Task: estimate the PBEsol result for Zn incorporated on the Pt sublattice (site 2 of 2) in ordered PtGe0.5Si0.5 (P2_1/m) (with 12.5% zinc).
Answer: density of states within about 0.4 eV of the Fermi energy 0.304 states/eV per atom